First-principles data

We ran r2SCAN+rVV10 on hexagonal CsCuCl3 (P63) and found that its calculated least direct gap is 1.12 eV. Measurements on CsCuCl3 (hexagonal, P6122) find an optical gap of 2.2 eV (film, 298 K, direct, UV-Vis Tauc plot).